According to DFT-HSE06, Ga2ZrLuLa (space group F222) has a volume of 25.2 Å^3/atom.

According to SCAN, ZrRhBi (space group F-43m) (+2% biaxial strain in the (001) plane, other dimensions held) has a theoretical E_g of 1.10 eV.

According to SCAN, AlK2H5 (space group P4/mmm) has an electron effective mass m* of 0.50 m_0.

At the GFN1-xTB (tight binding) level, SnSi3 (space group P-4m2) (+1.5% uniaxial strain along [100]) shows a volume of 24.2 Å^3/atom.

At the MACE-MPA-0+D3(BJ) (machine-learned potential) level, Hf2La2O7 (space group C2/m) (remark: without LO-TO splitting) shows a highest phonon wavenumber at q = 0 (without LO–TO splitting) of 719 cm^-1. When Hf2La2O7 (pyrochlore, Fd-3m) is measured, the highest zone-centre phonon is 755 cm⁻¹ (powder, highest Raman-active mode, F2g, Raman spectroscopy).

According to DFT-HSE06, In3BP3Sb (space group Amm2) has a formation energy per atom of -0.10 eV/atom.

At the DFT-r2SCAN level, SnGe3RuP4 (space group P1) shows a formation energy per atom of -0.21 eV/atom.

According to PET-OMat-S (machine-learned potential), CuNi2Mo (space group P4/mmm) (remark: without LO-TO splitting) has a highest phonon wavenumber at q = 0 (without LO–TO splitting) of 259 cm^-1.

According to BEEF-vdW, ordered HfSe2I1.5Br0.5 (space group P1) has a volume of 34.2 Å^3/atom.

According to LDA+U, NiSnF6 (space group R-3) has a net magnetic moment μ of 0.25 μB/atom.

At the rVV10 level, Pt3TeO2Se3 (space group Cm) shows a volume of 19.7 Å^3/atom.

At the DFT-PBEsol level, PdMoZrHf (space group P4mm) shows a room-temperature resistivity of 20.7 μΩ-cm.